Relaxed structures from a DFT study of Ga on As's site near the interface of Al2O3 on As-terminated GaAs(001)

They can include metastable forms and reference structures, such as a clean host or a free molecule. Learned potentials proposed many of the starting structures, and made any amorphous part.

A periodic cell (Al56As55Ga49H4O78), relaxed in r2SCAN:
242
Lattice="11.3358 0 0 0 11.3358 0 -0.0883 -0.3394 31.3893" pbc="T T T"
As 9.643 3.496 0.048
As 1.012 6.556 0.238
As 7.67 7.378 0.222
As 3.83 3.664 0.307
As 0.882 0.394 0.391
H 11.167 5.593 0.407
As 10.323 10.021 0.55
As 4.891 10.193 0.713
As 6.589 0.625 0.904
Ga 8.594 5.309 1.41
Ga 2.297 4.951 1.504
Ga 11.099 2.45 1.639
Ga 5.898 8.144 1.729
Ga 5.444 2.649 1.883
Ga 0.013 8.103 1.871
Ga 2.771 11 1.892
Ga 8.562 10.92 2.082
As 7.139 3.959 3.05
As 9.829 6.682 3.154
Ga 4.454 6.917 3.219
As 4.119 1.139 3.317
As 9.906 1.125 3.322
As 1.231 3.762 3.261
As 1.413 9.517 3.283
As 7.105 9.494 3.399
Ga 5.642 5.28 4.495
Ga 8.416 2.541 4.619
Ga 11.232 5.308 4.628
Ga 2.8 8.018 4.584
Ga 8.498 8.043 4.733
Ga 5.603 10.979 4.68
Ga 11.313 10.966 4.664
Ga 2.74 2.506 4.755
As 7.033 1.085 6.046
As 4.245 3.923 6.046
As 1.363 6.682 6.049
As 4.173 9.521 6.041
As 1.357 1.034 6.117
As 9.84 3.902 6.076
As 7.019 6.648 6.075
As 9.91 9.531 6.073
Ga 5.603 2.48 7.473
Ga 11.261 2.465 7.491
Ga 2.802 5.301 7.474
Ga 8.441 5.294 7.52
Ga -0.022 8.105 7.478
Ga 5.623 8.132 7.451
Ga 2.8 10.946 7.505
Ga 8.463 10.972 7.454
As 9.859 1.042 8.905
As 4.219 1.052 8.897
As 1.372 3.874 8.887
As 7.022 3.87 8.911
As 4.206 6.736 8.891
As 9.878 6.721 8.898
As 1.375 9.519 8.9
As 7.044 9.55 8.872
Ga 2.793 2.463 10.313
Ga 8.441 2.462 10.323
Ga 5.626 5.325 10.304
Ga 11.283 5.29 10.302
Ga 2.792 8.129 10.332
Ga 8.458 8.132 10.305
Ga 11.281 10.928 10.3
Ga 5.652 10.987 10.304
As 1.372 1.009 11.688
As 4.213 3.919 11.711
As 9.824 3.921 11.723
As 1.369 6.684 11.728
As 7.061 6.714 11.742
As 9.849 9.537 11.743
As 4.221 9.581 11.702
As 7.068 1.042 11.762
Ga 11.236 2.427 13.019
Ga 5.671 2.545 13.111
Ga 11.244 8.063 13.12
Ga 5.663 8.193 13.09
Ga 2.818 10.982 13.148
Ga 2.786 5.289 13.172
Ga 8.432 5.309 13.248
Ga 8.475 10.958 13.221
As 1.341 3.747 14.442
As 9.936 1.073 14.549
As 4.244 1.169 14.49
As 4.27 6.79 14.512
As 1.364 9.471 14.468
As 7.019 9.521 14.622
As 7.019 3.869 14.691
As 9.891 6.706 14.674
Ga 11.214 5.015 15.913
Ga 2.811 8.157 15.931
Ga 0.097 10.958 15.906
Ga 5.645 11.113 15.909
Ga 2.784 2.476 15.994
Ga 5.471 5.29 16.031
Ga 8.522 2.416 16.087
Ga 8.523 8.207 16.124
As 1.903 6.042 17.025
As 9.563 10.131 17.143
As 3.688 10.181 17.159
As 1.837 0.595 17.4
As 3.686 4.321 17.446
As 7.028 1.005 17.548
As 10.111 3.574 17.511
As 7.037 6.678 17.502
H 5.93 2.09 17.727
H 1.411 6.26 18.444
Al 8.696 5.213 18.585
Al 10.045 9.843 19.407
Al 4.247 10.265 19.501
O 9.743 6.12 19.677
Al 6.405 7.398 19.719
O 10.913 8.333 19.954
O 5.081 8.74 20.02
O 5.309 0.295 20.089
O 8.418 10.142 20.118
O 8.185 4.354 20.155
O 2.248 7.505 20.225
O 2.582 10.319 20.18
Al 7.274 0.137 20.264
O 2.731 1.995 20.256
Al 1.483 0.578 20.396
O 5.482 3.253 20.412
O 5.137 6.263 20.446
Al 1.202 9.081 20.389
O 0.066 10.659 20.408
O 8.261 1.613 20.55
Al 4.446 1.801 20.565
O 0.264 1.97 20.596
O 0.362 4.638 20.61
Al 3.953 7.559 20.701
Al 7.248 3.077 20.806
O 2.849 4.691 20.798
Al 1.554 5.921 20.763
O 7.758 7.753 20.784
Al 1.539 3.275 20.927
Al 9.895 4.766 20.912
Al 9.604 7.428 20.908
Al 4.599 4.704 21.122
Al 9.989 1.671 21.273
Al 7.883 9.254 21.845
O 9.704 3.279 22.058
O 9.617 8.915 22.142
O 7.209 10.936 22.104
O 9.754 6.065 22.161
O 1.074 9.064 22.166
O 1.775 0.627 22.276
O 4.402 1.711 22.338
O 3.777 7.725 22.436
Al 10.945 10.137 22.376
O 10.152 0.418 22.491
O 1.337 6.377 22.49
O 7.016 2.917 22.584
O 4.858 4.54 22.84
O 1.488 3.451 22.876
Al 3.407 0.402 23.011
Al 2.082 7.919 23.01
O 4.147 10.254 22.954
O 6.692 8.537 23.151
Al 4.95 8.821 23.256
Al 5.454 2.619 23.436
Al 8.577 3.076 23.407
Al 1.348 1.808 23.561
Al 7.519 0.242 23.734
Al 1.324 5.068 23.682
Al 9.552 5.947 23.884
O 8.644 1.564 24.226
O 11.214 10.344 24.183
O 6.02 0.954 24.357
O 8.504 4.526 24.355
O 8.767 7.403 24.442
Al 10.053 0.423 24.524
O 2.749 1.147 24.49
O 8.666 10.432 24.542
O -0.026 1.811 24.608
Al 4.617 5.074 24.572
O 11.117 5.379 24.633
O 2.775 5.619 24.569
O 2.071 8.486 24.668
Al 6.753 7.682 24.801
O 4.964 3.339 24.941
O 4.939 8.253 24.928
O 6.298 5.949 25.007
Al 9.135 8.905 25.314
Al 0.793 9.529 25.389
Al 7.517 4.914 25.826
Al 3.5 9.02 25.799
Al 5.628 0.387 25.994
O 4.268 10.613 25.95
Al 2.869 0.56 26.175
O 7.581 8.552 26.23
O 10.741 8.76 26.278
Al -0.013 1.991 26.388
Al 2.746 6.054 26.353
O 1.927 10.359 26.383
O 10.306 0.524 26.505
O 4.16 5.059 26.48
Al 10.838 5.133 26.464
O 9.015 5.637 26.591
Al 4.749 3.407 26.716
O 4.469 1.54 26.831
O 1.715 1.875 26.823
O 7.011 0.091 26.923
O 6.575 3.851 26.949
O 1.156 5.625 26.947
O 10.633 3.481 26.956
O 3.183 7.697 26.959
Al 7.716 8.427 27.952
Al 11.124 8.701 28.098
Al 10.329 0.32 28.28
O 3.789 3.181 28.432
Al 8.85 5.693 28.373
O 7.417 6.754 28.418
Al 6.959 0.151 28.64
Al 1.716 2.369 28.566
O 10.567 5.535 28.649
O 9.409 8.611 28.596
Al 4.46 1.423 28.736
O 11.2 1.785 28.726
Al 6.84 3.595 28.721
O 1.053 7.637 28.67
O 0.209 10.356 28.658
Al 2.976 7.732 28.753
O 8.512 4.048 28.863
Al 1.059 5.754 28.875
O 5.154 -0.212 28.972
O 6.255 1.957 28.986
O 8.807 0.002 29.125
O 2.674 0.924 29.092
Al 10.541 3.558 29.05
O 1.072 3.911 29.139
O 2.916 5.923 29.084
O 7.096 9.54 29.198
O 4.853 7.807 29.286
O 5.7 4.895 29.38
O 2.958 9.455 29.357
Al 3.945 4.541 29.604
Al 1.762 10.764 29.558
Al 6.148 6.609 29.715
Al 4.78 9.573 29.721
Al 8.784 9.695 29.968
H 6.874 0.54 30.849

A periodic cell (Al56As55Ga49H4O78), relaxed in r2SCAN:
242
Lattice="11.3358 0 0 0 11.3358 0 -0.0883 -0.3394 31.3893" pbc="T T T"
As 9.583 3.451 0.053
As 3.577 3.414 0.196
As 1.033 6.446 0.205
As 7.681 7.433 0.193
As 0.917 0.406 0.402
H 11.256 5.449 0.462
As 10.357 10.031 0.559
As 4.939 10.21 0.711
As 6.627 0.665 0.902
Ga 8.611 5.364 1.356
Ga 11.157 2.51 1.613
Ga 2.688 5.234 1.61
Ga 5.344 2.709 1.723
Ga 0.077 8.056 1.758
Ga 5.952 8.183 1.783
Ga 2.832 11.007 1.867
Ga 8.606 10.963 2.07
Ga 4.253 6.713 2.736
As 6.958 4.142 2.971
As 1.308 3.837 3.11
As 9.874 6.701 3.115
As 1.596 9.37 3.213
As 4.152 1.171 3.285
As 9.943 1.179 3.301
As 7.165 9.546 3.394
Ga 11.294 5.288 4.533
Ga 2.708 2.55 4.648
Ga 8.379 2.639 4.576
Ga 0.062 10.937 4.624
Ga 5.635 11.025 4.637
Ga 5.569 5.44 4.675
Ga 3.008 7.94 4.721
Ga 8.557 8.07 4.684
As 7.053 1.135 6.011
As 4.193 3.939 6.039
As 9.861 3.949 6.026
As 1.394 6.664 6.028
As 9.961 9.546 6.042
As 1.396 1.054 6.069
As 7.07 6.736 6.095
As 4.251 9.572 6.06
Ga 11.27 2.477 7.442
Ga 8.502 11.012 7.416
Ga 5.636 2.518 7.454
Ga 2.793 5.31 7.508
Ga 8.481 5.312 7.51
Ga 0.023 8.134 7.459
Ga 5.669 8.191 7.498
Ga 2.819 10.986 7.494
As 4.244 1.091 8.88
As 9.884 1.07 8.883
As 1.365 3.875 8.885
As 7.044 3.905 8.896
As 4.228 6.761 8.886
As 9.913 6.751 8.88
As 1.408 9.546 8.887
As 7.097 9.607 8.879
Ga 2.808 2.484 10.309
Ga 8.463 2.485 10.312
Ga 11.296 5.309 10.301
Ga 5.647 5.354 10.304
Ga 2.818 8.155 10.332
Ga 8.496 8.164 10.301
Ga 5.68 11.029 10.301
Ga 11.302 10.953 10.289
As 1.391 1.029 11.681
As 4.23 3.943 11.702
As 9.838 3.943 11.719
As 1.388 6.705 11.719
As 7.087 6.744 11.729
As 4.246 9.612 11.692
As 9.878 9.564 11.741
As 7.091 1.074 11.761
Ga 11.251 2.445 13.017
Ga 5.687 2.571 13.109
Ga 11.266 8.083 13.119
Ga 5.685 8.219 13.084
Ga 2.836 11.003 13.145
Ga 2.805 5.312 13.168
Ga 8.445 5.333 13.246
Ga 8.495 10.979 13.221
As 1.357 3.769 14.434
As 9.953 1.091 14.548
As 4.259 1.19 14.483
As 4.292 6.814 14.503
As 1.384 9.492 14.463
As 7.036 9.542 14.62
As 7.033 3.894 14.686
As 9.904 6.729 14.67
Ga 11.226 5.035 15.907
Ga 2.833 8.179 15.925
Ga 0.114 10.973 15.908
Ga 5.659 11.137 15.908
Ga 2.795 2.495 15.99
Ga 5.487 5.314 16.03
Ga 8.532 2.433 16.085
Ga 8.536 8.225 16.131
As 1.916 6.067 17.008
As 9.582 10.144 17.15
As 3.703 10.201 17.159
As 1.851 0.614 17.397
As 3.696 4.344 17.439
As 7.036 1.027 17.544
As 10.126 3.589 17.503
As 7.049 6.688 17.509
H 5.939 2.114 17.712
H 1.432 6.303 18.423
Al 8.699 5.206 18.595
Al 10.033 9.835 19.422
Al 4.238 10.256 19.511
O 9.737 6.106 19.698
Al 6.392 7.388 19.73
O 10.897 8.323 19.963
O 5.062 8.725 20.024
O 5.306 0.285 20.097
O 8.4 10.128 20.12
O 8.181 4.333 20.154
O 2.23 7.484 20.238
O 2.568 10.305 20.18
Al 7.263 0.122 20.295
O 2.719 1.979 20.271
Al 1.472 0.563 20.425
O 5.471 3.241 20.423
Al 1.187 9.065 20.401
O 0.058 10.647 20.419
O 5.124 6.25 20.454
O 8.25 1.597 20.563
Al 4.435 1.788 20.583
O 0.252 1.955 20.612
O 0.35 4.622 20.627
Al 3.937 7.545 20.713
Al 7.238 3.064 20.816
O 2.837 4.675 20.813
Al 1.542 5.904 20.793
O 7.745 7.738 20.795
Al 1.528 3.259 20.949
Al 9.884 4.752 20.932
Al 9.592 7.414 20.927
Al 4.588 4.691 21.137
Al 9.978 1.655 21.291
Al 7.868 9.233 21.864
O 9.688 3.263 22.072
O 7.199 10.917 22.119
O 9.738 6.049 22.18
O 9.603 8.9 22.151
O 1.061 9.047 22.177
O 1.765 0.612 22.295
O 4.389 1.698 22.353
O 3.759 7.71 22.447
Al 10.932 10.119 22.395
O 10.139 0.398 22.502
O 1.318 6.36 22.513
O 7.002 2.901 22.593
O 1.473 3.435 22.895
O 4.844 4.527 22.854
O 4.144 10.242 22.938
Al 3.399 0.387 23.034
Al 2.066 7.902 23.03
O 6.674 8.52 23.16
Al 4.933 8.806 23.268
Al 8.561 3.057 23.423
Al 5.442 2.605 23.45
Al 1.336 1.791 23.585
Al 1.304 5.051 23.711
Al 7.502 0.22 23.754
Al 9.535 5.926 23.908
O 8.627 1.542 24.236
O 11.201 10.325 24.199
O 6.002 0.933 24.367
O 8.483 4.505 24.369
O 8.75 7.389 24.449
Al 10.035 0.401 24.54
O 2.734 1.125 24.51
O -0.049 1.792 24.619
Al 4.601 5.061 24.589
O 2.757 5.606 24.587
O 8.651 10.409 24.552
O 11.097 5.36 24.659
O 2.057 8.482 24.683
Al 6.738 7.663 24.81
O 4.922 8.236 24.938
O 4.954 3.323 24.952
O 6.284 5.933 25.013
Al 9.117 8.885 25.332
Al 0.776 9.517 25.414
Al 7.493 4.895 25.841
Al 3.486 8.997 25.817
Al 5.607 0.365 26.007
O 4.248 10.59 25.956
Al 2.851 0.548 26.205
O 7.562 8.531 26.241
O 10.722 8.742 26.296
Al -0.042 1.973 26.401
Al 2.732 6.03 26.381
O 1.906 10.348 26.411
O 10.285 0.497 26.515
O 4.157 5.049 26.481
Al 10.82 5.118 26.503
O 8.987 5.625 26.596
Al 4.729 3.39 26.729
O 4.454 1.516 26.837
O 1.685 1.873 26.822
O 6.995 0.062 26.928
O 10.594 3.458 26.971
O 6.551 3.843 26.971
O 1.143 5.599 26.967
O 3.169 7.678 26.975
Al 7.689 8.399 27.963
Al 11.102 8.669 28.119
Al 10.305 0.284 28.292
O 3.781 3.168 28.405
Al 8.823 5.677 28.377
O 7.378 6.724 28.421
Al 6.942 0.13 28.646
Al 1.684 2.34 28.573
O 10.543 5.519 28.63
O 9.383 8.57 28.613
O 11.171 1.753 28.735
Al 6.812 3.579 28.744
O 1.042 7.617 28.684
O 0.188 10.324 28.676
Al 4.442 1.413 28.756
Al 2.962 7.702 28.771
O 8.484 4.037 28.875
Al 1.04 5.733 28.916
O 5.138 -0.226 28.983
O 2.65 0.88 29.036
O 6.247 1.934 28.988
Al 10.509 3.532 29.05
O 8.787 -0.047 29.14
O 1.037 3.881 29.141
O 2.908 5.89 29.088
O 7.062 9.511 29.203
O 4.835 7.78 29.302
O 5.67 4.863 29.443
O 2.955 9.426 29.381
Al 1.756 10.734 29.549
Al 3.904 4.481 29.636
Al 6.12 6.583 29.726
Al 4.785 9.549 29.721
Al 8.753 9.64 29.998
H 6.917 0.531 30.842

A periodic cell (Al56As55Ga49H4O78, charge +1, net moment 1 μB), relaxed in r2SCAN:
242
Lattice="11.3358 0 0 0 11.3358 0 -0.0883 -0.3394 31.3893" pbc="T T T"
As 3.555 3.434 0.201
As 9.984 3.878 0.183
As 1.037 6.438 0.214
As 7.639 7.43 0.232
As 0.901 0.392 0.407
H 11.224 5.28 0.381
As 10.335 10.02 0.566
As 4.915 10.21 0.711
As 6.598 0.655 0.914
Ga 8.491 5.46 1.519
Ga 2.678 5.24 1.624
Ga 11.245 2.454 1.707
Ga 5.303 2.696 1.729
Ga 0.047 8.031 1.764
Ga 5.908 8.195 1.803
Ga 2.815 11 1.884
Ga 8.578 10.941 2.077
Ga 4.218 6.735 2.777
As 6.92 4.107 3.007
As 1.336 3.852 3.162
As 9.865 6.723 3.179
As 1.571 9.358 3.213
As 4.133 1.164 3.303
As 9.903 1.175 3.306
As 7.139 9.541 3.413
Ga 8.366 2.638 4.61
Ga 11.282 5.282 4.578
Ga 0.051 10.936 4.631
Ga 2.719 2.547 4.694
Ga 5.54 5.454 4.693
Ga 8.534 8.093 4.731
Ga 5.621 11.027 4.657
Ga 2.969 7.957 4.754
As 7.038 1.133 6.03
As 9.846 3.943 6.049
As 1.38 1.052 6.08
As 4.194 3.942 6.066
As 1.378 6.665 6.054
As 7.051 6.734 6.111
As 4.234 9.575 6.074
As 9.95 9.564 6.062
Ga 8.489 11.017 7.446
Ga 5.63 2.518 7.482
Ga 11.259 2.471 7.467
Ga 2.783 5.309 7.533
Ga 8.464 5.312 7.532
Ga 0.004 8.141 7.482
Ga 5.651 8.189 7.517
Ga 2.801 10.986 7.514
As 4.23 1.089 8.89
As 9.873 1.07 8.902
As 1.354 3.872 8.897
As 7.035 3.905 8.915
As 4.215 6.761 8.902
As 9.897 6.752 8.89
As 1.396 9.546 8.902
As 7.083 9.605 8.89
Ga 2.796 2.481 10.325
Ga 8.453 2.486 10.335
Ga 11.284 5.308 10.314
Ga 5.635 5.354 10.321
Ga 2.805 8.153 10.35
Ga 8.481 8.162 10.317
Ga 5.667 11.028 10.316
Ga 11.291 10.951 10.309
As 1.381 1.027 11.692
As 4.219 3.941 11.71
As 9.828 3.944 11.73
As 1.377 6.702 11.727
As 7.076 6.741 11.74
As 4.235 9.611 11.701
As 9.866 9.56 11.75
As 7.079 1.071 11.769
Ga 11.243 2.445 13.026
Ga 5.677 2.569 13.119
Ga 11.255 8.079 13.128
Ga 5.673 8.217 13.094
Ga 2.794 5.309 13.178
Ga 2.826 11.001 13.157
Ga 8.484 10.976 13.23
Ga 8.435 5.331 13.259
As 1.35 3.765 14.439
As 9.944 1.087 14.549
As 4.25 1.189 14.489
As 4.28 6.81 14.507
As 1.375 9.487 14.467
As 7.028 9.539 14.623
As 7.024 3.89 14.692
As 9.897 6.725 14.675
Ga 11.219 5.03 15.911
Ga 2.822 8.174 15.931
Ga 0.105 10.969 15.909
Ga 5.651 11.133 15.909
Ga 2.788 2.492 15.998
Ga 5.477 5.31 16.033
Ga 8.525 2.427 16.087
Ga 8.529 8.222 16.132
As 1.906 6.062 17.014
As 9.568 10.147 17.144
As 3.697 10.195 17.154
As 1.844 0.607 17.397
As 3.688 4.342 17.442
As 7.029 1.023 17.543
As 10.123 3.579 17.501
As 7.044 6.684 17.5
H 5.932 2.109 17.714
H 1.414 6.292 18.428
Al 8.696 5.204 18.58
Al 10.04 9.835 19.41
Al 4.244 10.252 19.501
O 9.74 6.107 19.675
Al 6.399 7.386 19.721
O 10.906 8.323 19.95
O 5.072 8.724 20.017
O 5.31 0.28 20.089
O 8.183 4.334 20.141
O 8.409 10.126 20.114
O 2.241 7.488 20.225
O 2.576 10.305 20.172
Al 7.267 0.12 20.279
O 2.726 1.98 20.256
Al 1.48 0.562 20.403
O 5.475 3.238 20.409
O 5.133 6.247 20.445
Al 1.196 9.066 20.387
O 0.062 10.646 20.41
O 8.256 1.595 20.551
Al 4.441 1.785 20.568
O 0.26 1.954 20.598
O 0.357 4.623 20.607
Al 3.946 7.542 20.701
Al 7.242 3.061 20.798
O 2.842 4.677 20.796
Al 1.547 5.907 20.768
O 7.752 7.737 20.784
Al 1.534 3.261 20.923
Al 9.89 4.75 20.906
Al 9.598 7.413 20.904
Al 4.592 4.688 21.12
Al 9.985 1.653 21.273
Al 7.877 9.233 21.848
O 9.697 3.263 22.055
O 9.611 8.896 22.141
O 7.202 10.914 22.108
O 9.745 6.048 22.155
O 1.071 9.049 22.165
O 1.774 0.608 22.277
O 4.396 1.692 22.34
O 3.771 7.705 22.437
Al 10.94 10.116 22.374
O 10.145 0.397 22.491
O 1.327 6.363 22.492
O 7.008 2.9 22.577
O 4.845 4.516 22.84
O 1.482 3.435 22.874
Al 3.405 0.383 23.019
Al 2.077 7.904 23.012
O 4.14 10.234 22.959
O 6.687 8.517 23.155
Al 4.945 8.8 23.258
Al 5.446 2.608 23.431
Al 8.567 3.055 23.4
Al 1.346 1.792 23.555
Al 7.504 0.221 23.738
Al 1.316 5.051 23.678
Al 9.539 5.928 23.875
O 8.632 1.544 24.222
O 11.203 10.321 24.184
O 6.007 0.932 24.358
O 8.495 4.505 24.35
O 8.76 7.382 24.448
Al 10.04 0.4 24.503
O 2.739 1.129 24.497
O 8.654 10.411 24.546
O -0.04 1.792 24.591
Al 4.607 5.057 24.57
O 11.104 5.36 24.631
O 2.764 5.601 24.569
O 2.065 8.471 24.673
Al 6.746 7.662 24.802
O 4.977 3.325 24.944
O 4.933 8.232 24.932
O 6.288 5.93 25.002
Al 9.126 8.886 25.318
Al 0.784 9.512 25.393
Al 7.498 4.889 25.812
Al 3.497 8.993 25.8
Al 5.614 0.362 25.992
O 4.252 10.589 25.959
Al 2.856 0.539 26.184
O 7.577 8.519 26.244
O 10.731 8.743 26.287
Al -0.023 1.971 26.358
Al 2.736 6.036 26.353
O 1.905 10.345 26.399
O 10.296 0.514 26.508
O 4.153 5.044 26.474
Al 10.829 5.128 26.452
O 8.991 5.6 26.595
Al 4.736 3.39 26.715
O 4.463 1.517 26.83
O 1.689 1.861 26.822
O 6.999 0.061 26.921
O 10.624 3.463 26.948
O 1.142 5.615 26.948
O 6.567 3.847 26.967
O 3.176 7.677 26.968
Al 7.711 8.391 27.965
Al 11.117 8.682 28.101
Al 10.315 0.304 28.278
O 3.783 3.161 28.405
Al 8.829 5.646 28.37
O 7.41 6.717 28.452
Al 6.947 0.126 28.635
Al 1.709 2.345 28.564
O 10.549 5.507 28.628
O 9.403 8.588 28.61
Al 4.451 1.406 28.74
Al 6.826 3.57 28.727
O 1.045 7.62 28.681
O 0.193 10.339 28.674
O 11.16 1.775 28.758
Al 2.97 7.702 28.761
Al 10.54 3.546 28.929
O 8.52 3.988 28.895
Al 1.048 5.739 28.886
O 5.147 -0.231 28.981
O 2.658 0.883 29.047
O 6.258 1.93 28.992
O 8.797 -0.013 29.141
O 1.051 3.89 29.109
O 2.912 5.893 29.092
O 7.089 9.514 29.205
O 4.847 7.782 29.298
O 5.684 4.853 29.437
O 2.956 9.425 29.379
Al 1.761 10.737 29.541
Al 3.912 4.481 29.628
Al 6.123 6.575 29.731
Al 4.782 9.548 29.717
Al 8.78 9.674 29.973
H 6.891 0.516 30.852

A periodic cell (Al56As55Ga49H4O78, charge +2), relaxed in r2SCAN:
242
Lattice="11.3358 0 0 0 11.3358 0 -0.0883 -0.3394 31.3893" pbc="T T T"
As 3.575 3.48 0.232
As 10.065 3.971 0.206
As 7.628 7.426 0.243
As 1.086 6.46 0.295
As 0.893 0.39 0.407
H 11.227 5.168 0.443
As 10.327 10.017 0.573
As 4.897 10.213 0.705
As 6.587 0.65 0.914
Ga 8.477 5.478 1.544
Ga 11.257 2.454 1.705
Ga 5.307 2.683 1.746
Ga 2.654 5.218 1.668
Ga 0.03 8.041 1.809
Ga 5.892 8.201 1.786
Ga 2.801 11.006 1.887
Ga 8.568 10.942 2.079
Ga 4.201 6.793 2.834
As 6.938 4.08 3.015
As 1.327 3.855 3.211
As 9.844 6.728 3.208
As 1.541 9.391 3.237
As 4.12 1.164 3.311
As 9.891 1.189 3.304
As 7.119 9.542 3.414
Ga 8.362 2.632 4.625
Ga 11.261 5.293 4.607
Ga 0.025 10.956 4.642
Ga 2.718 2.537 4.72
Ga 5.564 5.395 4.692
Ga 8.511 8.105 4.746
Ga 5.606 11.027 4.662
Ga 2.904 7.98 4.768
As 7.027 1.13 6.035
As 1.362 1.054 6.092
As 4.186 3.942 6.077
As 9.833 3.939 6.063
As 1.356 6.669 6.076
As 7.026 6.733 6.107
As 4.215 9.571 6.072
As 9.931 9.576 6.069
Ga 5.623 2.514 7.494
Ga 11.246 2.474 7.485
Ga 2.775 5.316 7.545
Ga 8.445 5.31 7.537
Ga -0.019 8.15 7.495
Ga 5.627 8.184 7.52
Ga 2.78 10.984 7.52
Ga 8.472 11.02 7.459
As 4.217 1.083 8.888
As 9.86 1.07 8.909
As 1.346 3.873 8.902
As 7.023 3.905 8.919
As 4.203 6.761 8.91
As 9.876 6.754 8.892
As 1.381 9.546 8.908
As 7.064 9.601 8.887
Ga 2.784 2.48 10.33
Ga 8.443 2.486 10.342
Ga 11.269 5.31 10.316
Ga 5.623 5.354 10.328
Ga 8.461 8.162 10.32
Ga 5.653 11.025 10.318
Ga 11.277 10.953 10.318
Ga 2.792 8.155 10.357
As 1.373 1.024 11.693
As 4.211 3.936 11.708
As 9.818 3.945 11.73
As 1.365 6.702 11.726
As 7.064 6.74 11.741
As 4.224 9.611 11.701
As 9.852 9.558 11.747
As 7.068 1.068 11.767
Ga 11.236 2.446 13.025
Ga 5.668 2.568 13.12
Ga 11.241 8.081 13.128
Ga 5.662 8.216 13.094
Ga 2.784 5.308 13.178
Ga 2.82 11 13.161
Ga 8.473 10.975 13.23
Ga 8.423 5.332 13.262
As 1.344 3.763 14.436
As 9.935 1.085 14.544
As 4.242 1.189 14.486
As 4.272 6.808 14.502
As 1.367 9.483 14.461
As 7.017 9.538 14.619
As 7.016 3.889 14.688
As 9.89 6.724 14.67
Ga 11.213 5.032 15.907
Ga 2.815 8.173 15.929
Ga 0.105 10.974 15.9
Ga 5.646 11.135 15.904
Ga 2.783 2.494 15.997
Ga 5.469 5.309 16.032
Ga 8.517 2.427 16.082
Ga 8.514 8.217 16.127
As 1.899 6.062 17.007
As 9.578 10.129 17.133
As 3.695 10.195 17.147
As 1.841 0.605 17.389
As 3.68 4.343 17.44
As 7.028 1.021 17.534
As 10.121 3.574 17.49
As 7.04 6.68 17.492
H 5.933 2.109 17.704
H 1.404 6.297 18.419
Al 8.696 5.202 18.571
Al 10.042 9.838 19.407
Al 4.248 10.251 19.495
O 9.744 6.106 19.659
Al 6.401 7.387 19.715
O 10.909 8.324 19.938
O 5.076 8.724 20.009
O 5.317 0.278 20.083
O 8.189 4.331 20.131
O 8.412 10.127 20.108
O 2.732 1.976 20.246
O 2.246 7.489 20.214
O 2.58 10.306 20.164
Al 7.269 0.117 20.284
Al 1.485 0.561 20.4
O 5.48 3.237 20.402
O 5.137 6.247 20.437
Al 1.201 9.065 20.378
O 0.066 10.647 20.403
O 8.259 1.592 20.547
Al 4.446 1.784 20.561
O 0.265 1.952 20.591
O 0.362 4.623 20.594
Al 3.95 7.541 20.693
Al 7.247 3.061 20.792
O 2.848 4.676 20.785
Al 1.553 5.906 20.753
O 7.756 7.736 20.775
Al 1.54 3.26 20.909
Al 9.895 4.748 20.893
Al 9.603 7.413 20.889
Al 4.598 4.687 21.112
Al 9.989 1.652 21.267
Al 7.882 9.228 21.845
O 9.703 3.263 22.047
O 9.75 6.049 22.139
O 9.616 8.894 22.133
O 7.207 10.909 22.106
O 1.076 9.049 22.157
O 1.781 0.604 22.271
O 4.403 1.691 22.334
O 3.777 7.705 22.43
Al 10.945 10.113 22.367
O 10.152 0.397 22.487
O 1.336 6.364 22.478
O 7.014 2.903 22.572
O 4.851 4.517 22.833
O 1.491 3.432 22.86
Al 3.412 0.382 23.012
Al 2.083 7.905 23.002
O 4.144 10.23 22.97
O 6.694 8.512 23.154
Al 4.951 8.796 23.255
Al 5.453 2.608 23.425
Al 8.574 3.057 23.393
Al 1.354 1.791 23.543
Al 7.511 0.221 23.734
Al 1.329 5.048 23.656
Al 9.545 5.93 23.855
O 8.64 1.546 24.216
O 11.207 10.317 24.18
O 8.508 4.506 24.348
O 6.014 0.933 24.353
O 8.772 7.378 24.448
Al 10.047 0.4 24.491
O 2.745 1.13 24.49
O 8.66 10.412 24.545
O -0.03 1.792 24.583
Al 4.616 5.057 24.561
O 11.113 5.355 24.607
O 2.77 5.597 24.559
O 2.071 8.463 24.668
Al 6.751 7.661 24.802
O 4.988 3.328 24.94
O 4.938 8.228 24.931
O 6.296 5.929 25.004
Al 9.135 8.886 25.313
Al 0.791 9.508 25.385
Al 7.512 4.89 25.808
Al 3.502 8.993 25.795
Al 5.623 0.362 25.985
O 4.26 10.589 25.962
Al 2.863 0.533 26.172
O 7.588 8.514 26.245
Al -0.008 1.97 26.346
Al 2.738 6.04 26.333
O 10.741 8.741 26.286
Al 10.838 5.12 26.41
O 1.913 10.339 26.392
O 10.307 0.521 26.511
O 4.148 5.04 26.477
O 9.013 5.591 26.601
Al 4.745 3.391 26.708
O 4.473 1.52 26.827
O 1.699 1.85 26.827
O 7.008 0.064 26.916
O 10.65 3.466 26.947
O 1.138 5.624 26.937
O 6.578 3.85 26.965
O 3.176 7.675 26.966
Al 7.726 8.386 27.964
Al 11.128 8.684 28.096
Al 10.328 0.315 28.277
O 3.783 3.155 28.417
Al 8.848 5.635 28.375
O 7.433 6.712 28.461
Al 6.958 0.126 28.628
Al 1.73 2.349 28.562
O 9.416 8.593 28.613
Al 4.462 1.399 28.726
Al 6.839 3.565 28.72
O 10.559 5.502 28.676
O 1.048 7.615 28.691
O 0.202 10.343 28.675
O 11.17 1.783 28.775
Al 2.974 7.702 28.758
Al 10.56 3.55 28.915
O 8.536 3.973 28.9
Al 1.057 5.737 28.859
O 5.159 -0.235 28.977
O 6.264 1.929 28.994
O 8.806 -0.002 29.142
O 2.672 0.888 29.067
O 1.071 3.895 29.11
O 2.911 5.896 29.108
O 7.104 9.512 29.206
O 4.858 7.78 29.294
O 5.693 4.85 29.432
O 2.962 9.425 29.375
Al 1.77 10.739 29.536
Al 3.921 4.486 29.623
Al 6.132 6.572 29.723
Al 4.788 9.546 29.707
Al 8.795 9.686 29.961
H 6.867 0.528 30.854
